First-principles data

| formula | case | method | remark | net Mo deposition per ALD cycle at 100 °C [atoms/nm²] | net Mo deposition per ALD cycle at 200 °C [atoms/nm²] | net Mo deposition per ALD cycle at 300 °C [atoms/nm²] |
|---|---|---|---|---|---|---|
| thermal ALD of Mo on Mo(110) from Mo(CO)6, then HCHO | doses: 10 Pa for 2 s then 100 Pa for 10 s, with 5 s purges | a mean-field microkinetic model on r2SCAN+rVV10//rev-vdW-DF2 (worse than guessing on published processes) | this model missed its lab check; the model has no sink for the precursor's carbon, so any that stays limits growth; saturation is unsure, as dense layers rebuild the surface; no growth of Mo, with solid C favoured; that may be false, as this functional puts deposition too far uphill | 0.00 | 0.00 | 0.00 |